PET-MAD-S 1.6 (machine-learned potential) gives IrRh3Al12 (Imm2) a shear modulus (Hill average) of 57.63 GPa, a Young's modulus (Hill average) of 151.1 GPa, a highest zone-centre vibration of the computed cell of 425.1 cm⁻¹, an energy of mixing from IrAl3 and RhAl3 in the P63/mmc structure of 0.117 meV/atom, a Poisson's ratio (Hill average) of 0.311 and a longitudinal speed of sound in a polycrystal of 6.120 km/s.
PET-OMAD-S (machine-learned potential) gives Rh2AuIn (P4/mmm) a shear modulus (Hill average) of 52.43 GPa, a Young's modulus (Hill average) of 143.8 GPa, an elastic constant C11 of 300.7 GPa, an elastic constant C12 of 78.30 GPa, an elastic constant C13 of 180.1 GPa and an elastic constant C33 of 205.6 GPa.
SevenNet-0 (machine-learned potential) predicts that Sc2GaAlO6 (R-3) has a shear modulus (Hill average) of 80.54 GPa, a Young's modulus (Hill average) of 207.0 GPa, an elastic constant C11 of 331.2 GPa, an elastic constant C12 of 157.1 GPa, an elastic constant C13 of 76.54 GPa and an elastic constant C33 of 220.6 GPa.
PET-MAD-S 1.6 (machine-learned potential) predicts that Sc6PtTe2 (P-62m) has a shear modulus (Hill average) of 36.40 GPa, a Young's modulus (Hill average) of 93.57 GPa, an elastic constant C11 of 111.6 GPa, an elastic constant C12 of 54.63 GPa, an elastic constant C13 of 53.91 GPa and an elastic constant C33 of 105.6 GPa.
PET-OMat-S (machine-learned potential) predicts that CaIrRu (Imma) has a shear modulus (Hill average) of 41.93 GPa, a Young's modulus (Hill average) of 114.9 GPa, a Poisson's ratio (Hill average) of 0.370, a longitudinal speed of sound in a polycrystal of 4.461 km/s, a transverse speed of sound in a polycrystal of 2.025 km/s and an elastic Debye temperature of 259.1 K.
MACE-MPA-0 (machine-learned potential) predicts that Sr3TiAl2O9 (P-3m1) has a shear modulus (Hill average) of 76.93 GPa, a Young's modulus (Hill average) of 198.4 GPa, an elastic constant C11 of 259.9 GPa, an elastic constant C12 of 107.0 GPa, an elastic constant C13 of 106.8 GPa and an elastic constant C33 of 254.7 GPa.
PBEsol predicts that La3Y2LuO9 (P3m1) has a shear modulus (Hill average) of 37.66 GPa, a Young's modulus (Hill average) of 101.0 GPa, an elastic constant C11 of 134.2 GPa and an elastic constant C12 of 84.85 GPa.
EAM (force field) gives Mo2PtPd6 (C2/m) a shear modulus (Hill average) of 35.66 GPa, a Young's modulus (Hill average) of 99.54 GPa, a Poisson's ratio (Hill average) of 0.396, a longitudinal speed of sound in a polycrystal of 4.091 km/s, a transverse speed of sound in a polycrystal of 1.700 km/s and an elastic Debye temperature of 230.5 K.
PBEsol predicts that SnGe4Se4Te (R3m) has a shear modulus (Hill average) of 29.63 GPa, a Young's modulus (Hill average) of 73.39 GPa, an elastic constant C11 of 106.5 GPa, an elastic constant C12 of 23.26 GPa and an elastic constant C13 of 30.12 GPa.
PET-OMat-S (machine-learned potential) predicts that Cr3WMo2C6 (P3m1) has a shear modulus (Hill average) of 248.7 GPa, a Young's modulus (Hill average) of 602.8 GPa, an elastic constant C11 of 624.1 GPa, an elastic constant C12 of 164.2 GPa, an elastic constant C13 of 193.0 GPa and an elastic constant C33 of 818.0 GPa.
PET-OMAD-S (machine-learned potential) gives MgLa4Cu (P4/mmm) (remark: doubtful: it relaxed to a cell whose proportions differ from the given one's by over 8%) a shear modulus (Hill average) of 10.41 GPa, a Young's modulus (Hill average) of 28.28 GPa, an elastic constant C11 of 45.19 GPa, an elastic constant C12 of 26.03 GPa, an elastic constant C13 of 28.70 GPa and an elastic constant C33 of 40.98 GPa.
PET-OMAD-S (machine-learned potential) gives Rh3BSn (I4/mcm) a shear modulus (Hill average) of 58.96 GPa, a Young's modulus (Hill average) of 161.7 GPa, an elastic constant C11 of 290.6 GPa, an elastic constant C12 of 170.4 GPa, an elastic constant C13 of 159.0 GPa and an elastic constant C33 of 330.9 GPa.
PET-MAD-S 1.6 (machine-learned potential) gives AuCuIn (I4/mmm) a shear modulus (Hill average) of 26.71 GPa, a Young's modulus (Hill average) of 73.38 GPa, an elastic constant C11 of 114.8 GPa, an elastic constant C12 of 82.43 GPa, an elastic constant C13 of 82.52 GPa and an elastic constant C33 of 155.1 GPa.
PET-OMat-S+D3(BJ) (machine-learned potential) predicts that CaTiIrGa (F-43m) has a shear modulus (Hill average) of 48.15 GPa, a Young's modulus (Hill average) of 128.9 GPa, a Poisson's ratio (Hill average) of 0.338, a longitudinal speed of sound in a polycrystal of 4.682 km/s, a transverse speed of sound in a polycrystal of 2.316 km/s and an elastic Debye temperature of 306.0 K.
PBEsol gives Cd2HgZn3Se6 (P3m1) a shear modulus (Hill average) of 19.07 GPa, a Young's modulus (Hill average) of 51.41 GPa, an elastic constant C11 of 80.05 GPa, an elastic constant C12 of 43.86 GPa and an elastic constant C13 of 38.87 GPa.
PBEsol predicts that TaPtIn (F-43m) has a shear modulus (Hill average) of 70.90 GPa, a Young's modulus (Hill average) of 187.6 GPa, an elastic constant C11 of 254.9 GPa, an elastic constant C12 of 137.2 GPa, an elastic constant C44 of 80.26 GPa and a Poisson's ratio (Hill average) of 0.323.